With PBEsol+SOC, we obtain for Cr4Zn2CP (P-3m1) a density of states within about 0.2 eV of the Fermi level of 1.012 states/eV per atom. With r²SCAN, we obtain for Cr3Rh4 (I4/mmm) (+1.5% biaxial strain in the (001) plane) a density of states within about 0.2 eV of the Fermi level of 1.003 states/eV per atom and a mean in-plane stress, positive in tension of 5.902 GPa. Calculations on SrYGa8 (C2/m) with PBEsol yield a density of states within about 0.2 eV of the Fermi level of 0.331 states/eV per atom. Calculations on WMo3VC5 (Amm2) (+2% uniaxial strain along [001]) with r²SCAN yield a density of states within about 0.2 eV of the Fermi level of 0.363 states/eV per atom, an energy relative to the unstrained cell of 6.209 meV/atom and a uniaxial stress, positive in tension of 10.05 GPa. With LDA, we obtain for Y5NiSe4 (I4/m) (+2.4% biaxial strain in the (001) plane, other dimensions held) a density of states within about 0.2 eV of the Fermi level of 0.768 states/eV per atom. Calculations on C11b Cr2Al (I4/mmm) (+1% uniaxial strain along [100]) with LDA yield a density of states within about 0.2 eV of the Fermi level of 0.874 states/eV per atom and a mean Fermi velocity of 2.678 10⁵ m/s. Calculations on Ca2Ni6SnC (R-3m) with vdW-DF3-opt2 (remark: doubtful: the average over energy may be far from the value at the Fermi level itself, and can even change the other way) yield a density of states within about 0.2 eV of the Fermi level of 0.532 states/eV per atom. With r2SCAN+rVV10, we obtain for CdNi2Al (P4/mmm) a density of states within about 0.2 eV of the Fermi level of 0.527 states/eV per atom and a mean Fermi velocity of 5.261 10⁵ m/s. Calculations on NaZr2Cl6 (P-31m) with PBEsol+SOC yield a density of states within about 0.2 eV of the Fermi level of 0.949 states/eV per atom. Calculations on Hf2Rh (I4/mmm) (on the lattice of Ti2Rh) with BEEF-vdW yield a density of states within about 0.2 eV of the Fermi level of 0.552 states/eV per atom and a mean Fermi velocity of 4.297 10⁵ m/s. With WC, we obtain for Ti2ZnGa (P4/mmm) (+2.4% biaxial strain in the (001) plane) a density of states within about 0.2 eV of the Fermi level of 0.895 states/eV per atom and a mean Fermi velocity of 2.433 10⁵ m/s. Calculations on Hf2Co6B (Fm-3m) (+1.5% biaxial strain in the (001) plane, other dimensions held) with PBEsol yield a density of states within about 0.2 eV of the Fermi level of 0.753 states/eV per atom, a spin polarisation near the Fermi level of -11.90 %, a largest spin moment on one atom of 0.479 μB, a magnetocrystalline anisotropy (positive for an easy axis) of 0.004 meV/atom, a magnetocrystalline anisotropy per volume (positive for an easy axis) of 0.053 MJ/m³ and an orbital moment of the most magnetic element of 0.019 μB.